TaAuCs2S4 in Fddd by r2SCAN+rVV10 -> effective mass of electrons along the crystallographic a axis 0.71 m_e, effective electron mass in the b direction 2.0 m_e, me*[001] 3.8 m_e
Ni2PdPt in Cmmm by r2SCAN -> plasma frequency ωp 5.99 eV, √⟨v_F²⟩ 4.43 ×10⁵ m/s, ρλ 7.35 ×10⁻¹⁶ Ω m², minimum unscreened plasma frequency 5.48 eV, largest principal plasma frequency 6.86 eV, figure of merit ρλ along the optimal transport axis 5.73 ×10⁻¹⁶ Ω m²